melt-quenched amorphous silicon boron oxynitride (B/(Si+B) = 0.21, N/(N+O) = 0.64) / r2SCAN+rVV10 (remark: a learned potential made the glass) / gravimetric density: 2.723 g cm⁻³ / elastic modulus: 172 GPa / ⟨CN_cation⟩: 3.78 / average bond length: 1.665 Å / formation energy: -1.59 eV atom⁻¹
amorphous Si56La36Al8 oxide / DFT-r2SCAN (remark: a learned potential made the glass) / low-frequency dielectric constant: 11.4
amorphous Zn66W20Si14 oxide / r2SCAN+rVV10 (remark: a learned potential made the glass) / gravimetric density: 5.484 g cm⁻³ / elastic modulus: 70.0 GPa / ⟨CN_cation⟩: 4.47 / average bond length: 1.913 Å / formation energy: -2.02 eV atom⁻¹
amorphous Ge36Ga9Se55 / r2SCAN with HSE06's shift (remark: a learned potential made the glass) / n(1550 nm): 3.001
melt-quenched amorphous Si–B–C–N (11 at.% Si, 26 at.% B, 54 at.% C and 9 at.% N, 2.165 g/cc) / r2SCAN+rVV10 (remark: a learned potential made the glass) / elastic modulus: 202 GPa / mean coordination number ⟨r⟩: 3.38 / average bond length: 1.615 Å / formation energy: 0.210 eV atom⁻¹ / mean normal stress (positive in compression): -1.7 GPa
melt-quenched amorphous Ag0.06Sb0.36Se0.37S0.21 / r2SCAN+rVV10 (remark: a learned potential made the glass) / gravimetric density: 4.996 g cm⁻³ / elastic modulus: 19.7 GPa / average bond length: 2.609 Å / formation energy: -0.181 eV atom⁻¹
melt-quenched amorphous hafnium scandium oxynitride (Sc/(Hf+Sc) = 0.35, N/(N+O) = 0.5) / r2SCAN with HSE06's shift (remark: a learned potential made the glass) / calculated Tauc gap: 3.25 eV / n(633 nm): 2.474
melt-quenched amorphous Si0.63B0.37O1.81 / r2SCAN+rVV10 (remark: a learned potential made the glass) / gravimetric density: 2.085 g cm⁻³ / ⟨CN_cation⟩: 3.62 / average bond length: 1.541 Å / formation energy: -2.82 eV atom⁻¹
melt-quenched amorphous Ge0.3Te0.39Se0.05S0.26 / r2SCAN+rVV10 (remark: a learned potential made the glass) / gravimetric density: 4.469 g cm⁻³ / elastic modulus: 20.8 GPa / mean coordination number ⟨r⟩: 2.64 / average bond length: 2.481 Å / formation energy: -0.0940 eV atom⁻¹
a-Co–Fe–Zr (50 at.% Co, 40 at.% Fe and 10 at.% Zr) / DFT-r2SCAN (remark: a learned potential made the glass) / gravimetric density: 8.079 g cm⁻³ / mean coordination number ⟨r⟩: 12.6 / average bond length: 2.616 Å / formation energy: 0.0118 eV atom⁻¹
melt-quenched amorphous Si-C-N-H (32 at.% C, 25 at.% N and 8 at.% H, balance Si, 2.768 g/cc) / r2SCAN+rVV10 (remark: a learned potential made the glass) / elastic modulus: 246 GPa / mean coordination number ⟨r⟩: 3.55 / average bond length: 1.771 Å / formation energy: -0.271 eV atom⁻¹ / mean normal stress (positive in compression): -0.24 GPa
melt-quenched amorphous Zr0.6Ti0.4O2 / r2SCAN+rVV10 (remark: a learned potential made the glass) / gravimetric density: 4.877 g cm⁻³ / elastic modulus: 136 GPa / ⟨CN_cation⟩: 6.21 / average bond length: 2.069 Å / formation energy: -3.51 eV atom⁻¹
amorphous Zr90La10 oxynitride with 50% N / DFT-r2SCAN (remark: a learned potential made the glass) / low-frequency dielectric constant: 30.1
amorphous Ge25Te60S15 / r2SCAN with HSE06's shift (remark: a learned potential made the glass; this method failed a lab check: Tauc gap, between like materials) / calculated Tauc gap: 0.770 eV
a-Fe0.67Co0.12B0.21 / DFT-r2SCAN (remark: a learned potential made the glass) / gravimetric density: 7.492 g cm⁻³ / mean coordination number ⟨r⟩: 12.2 / average bond length: 2.458 Å / formation energy: 0.00459 eV atom⁻¹
melt-quenched amorphous Ti0.68Bi0.32O1.84 / r2SCAN with HSE06's shift (remark: a learned potential made the glass) / calculated Tauc gap: 3.75 eV / n(633 nm): 2.414
melt-quenched amorphous Sb0.4Te0.15Se0.45 / r2SCAN with HSE06's shift (remark: a learned potential made the glass; this method failed a lab check: Tauc gap, between like materials) / calculated Tauc gap: 1.03 eV
amorphous Zn59Ge21W14Sn6 oxide / DFT-r2SCAN (remark: a learned potential made the glass) / low-frequency dielectric constant: 12.1
melt-quenched amorphous Ge0.15S0.85 / a learned potential / specific mass: 2.222 g cm⁻³ / number density: 35.09 atoms/nm³ / average coordination: 2.302
amorphous H50C33Si17 at 2.087 g/cm³ / r2SCAN+rVV10 (remark: a learned potential made the glass) / elastic modulus: 121 GPa / average bond length: 1.806 Å / formation energy: -0.0183 eV atom⁻¹ / mean normal stress (positive in compression): 9.7 GPa
melt-quenched amorphous Si0.5Na0.35K0.15O1.25 / DFT-r2SCAN (remark: a learned potential made the glass) / low-frequency dielectric constant: 6.24
melt-quenched amorphous Si0.65Al0.18Na0.17O1.66 / r2SCAN+rVV10 (remark: a learned potential made the glass) / gravimetric density: 2.334 g cm⁻³ / elastic modulus: 64.9 GPa / ⟨CN_cation⟩: 4.30 / average bond length: 1.851 Å / formation energy: -2.95 eV atom⁻¹
amorphous Ge44Se56 / r2SCAN with HSE06's shift (remark: a learned potential made the glass) / n(1550 nm): 3.069
amorphous 69.3SiO2-22.2Al2O3-8.5Y2O3 (mol%) / DFT-r2SCAN (remark: a learned potential made the glass) / low-frequency dielectric constant: 6.47